Calculated properties

r2SCAN+rVV10 and r2SCAN gives AgInTeS [Cc, monoclinic] a second-order elastic constant C46 of -1.2 GPa.